DFT results

* Cd2Cs2SPo2 (C2/m, No. 12), neutral native S interstitial (S_i), periodic cell with 28 atoms: DFT (PBEsol) largest shift of a host atom 0.527 Å
* Mn3Cr3Te8 (R-3m, No. 166), Se dopant on a Te site (Se_Te) (next to 3 Cr and 1 Mn), site fraction 1/16: DFT (PBEsol) substitution energy -0.49 eV
* ZnTi2O (Cmcm, No. 63), (001) surface plane, 8.2 Å thick film: v2-sregTM density of states within about 0.2 eV of the Fermi level 0.670 states/eV per atom
* AgPt4 (I4/m, No. 87), (110) surface plane, 13.3 Å thick film: hybrid DFT (HSE06) theoretical band gap 0.00 eV
* ordered AlP0.5Sb0.5 (I-42d, No. 122), S dopant on a Sb site (S_Sb), site fraction 1/10: PBEsol+D3 theoretical widest gap near the Fermi level 1.131 eV, theoretical gap between filled and empty levels 0.000 eV
* SnSb3Te6, 2D form: vdW-DF-cx (remark: doubtful) density of states within about 0.4 eV of the Fermi level 0.372 states/eV per atom
* Al7Ag3Y3Ge (P-1, No. 2), middle pair: PET-MAD-S 1.6 (machine-learned potential) interaction energy of the pair (negative for attraction) 0.024 eV
* CaMg2P2O8 (P-3): DFT (r2SCAN) theoretical band gap 5.67 eV
* phi-In2Ag, Na dopant on an Ag site (Na_Ag), dopant: Na, 12.5%: DFT (PBEsol) density of states within about 0.4 eV of the Fermi level 0.394 states/eV per atom
* ordered Cd0.5Zn0.5Se0.5Te0.5 (P1, No. 1), neutral Zn monovacancy (V_Zn) (site 2 of 4), periodic cell with 32 atoms: BEEF-vdW theoretical widest gap near the Fermi level 0.855 eV, theoretical gap between filled and empty levels 0.000 eV
* Co5Pd3 (I4/mmm), Ni substituting for Co (next to 8 Co and 4 Pd), 5% Ni: DFT (PBEsol) (remark: doubtful: differences from other cells or methods may come from unequal k-meshes, smearings or other settings) net spin moment of the cell 38.98 μB
* Pt3Pd3Ge2Si (P3), neutral Ge vacancy (3-fold site), 27-atom cell: DFT (r2SCAN) density of states within about 0.4 eV of the Fermi level 0.339 states/eV per atom